Calculated properties

- Ba2Ge2Bi [Cmmm]: r2SCAN+rVV10 V_zz(Ba) 7.38 ×10²¹ V/m², barium electric field gradient (EFG) asymmetry parameter 0.13, Ba quadrupolar coupling magnitude 42.1 MHz, highest zero-field quadrupole resonance frequency of the Ba nuclei 21.1 MHz, V_zz(Ge) -10.7 ×10²¹ V/m², germanium electric field gradient (EFG) asymmetry parameter 0.03
- Cu2O(AsO4) [Pnnm]: r²SCAN D(E_F) 0.33 per eV per atom
- V2ZnAl [P4/mmm]: r2SCAN + spin-orbit coupling magneto-crystalline anisotropy energy density K_MCA 0.35 MJ/m³, anisotropy energy E_ani 0.061 meV per magnetic atom
- Np2BrCl8 [C2/m]: r2SCAN+rVV10 d_NN(Np–Cl) 2.46 Å, d_NN(Np–Br) 2.92 Å
- SrCuInSe3 [P21/m]: r2SCAN+rVV10 valence-band separation E_v1 − E_v2 0.39 eV
- ScO [P63/m]: r²SCAN average Bader charge of Sc 1.53 e, average Bader charge of O -1.48 e
- La3OS2 [P-3m1]: r²SCAN lanthanum 5d occupation number per atom 1.8, mean energy of the filled lanthanum 5d states measured from the Fermi level -3.13 eV, lanthanum 4f occupation number per atom 0.2, mean energy of the filled lanthanum 4f states measured from the Fermi level -2.55 eV, oxygen 2p occupation number per atom 4.8, mean energy of the filled oxygen 2p states measured from the Fermi level -4.99 eV
- ScZr5In2 [Pbam]: r²SCAN average Bader charge of Sc 1.19 e, average Bader charge of Zr 0.40 e, average Bader charge of In -1.59 e
- Sc6RhAs2 [P-62m]: r²SCAN lightness in the CIE L*a*b* color space 68, a* coordinate in CIELAB color space 9, color parameter b* 4, metric chroma C*_ab 9
- Sc2Ni3IrSi4 [P-4m2]: r²SCAN Im ε_inter at ħω = 0.5 eV 25, Im ε_inter at ħω = 0.75 eV 29, Im ε_inter at ħω = 1 eV 23, Im ε_inter at ħω = 1.25 eV 21, Im ε_inter at ħω = 1.5 eV 22, Im ε_inter at ħω = 2 eV 15
- HfAuAl [P-62m]: r²SCAN shear modulus μ 76.6 GPa, Young's modulus 197 GPa, Poisson's ratio ν 0.29, density 12.3 g/cm^3, bulk modulus of elasticity 153 GPa, A_U 0.34
- perovskite SrHfS3: r²SCAN d_NN(Hf–S) 2.43 Å, d_NN(Sr–S) 3.06 Å
- Na3Mn2UTe6 [C2/m]: r2SCAN+rVV10 calculated E_gap 0.00 eV
- antifluorite Rh2As: r²SCAN reflectivity at 450 nm 38 %, reflectivity at 550 nm 50 %, reflectivity at 633 nm 49 %, reflectivity at 650 nm 49 %
- ordered Hf0.5Ti0.5As0.5P0.5 [P-3m1]: r²SCAN plasma energy 2.75 eV, √⟨v_F²⟩ 4.13 ×10⁵ m/s, ρλ 28.8 ×10⁻¹⁶ Ω m², minimum plasma frequency 2.09 eV, max. plasma freq. 3.03 eV, ρλ along the most favorable axis 24.3 ×10⁻¹⁶ Ω m²
- SrNiSb [C2/m]: r2SCAN+rVV10 formation enthalpy -0.71 eV atom⁻¹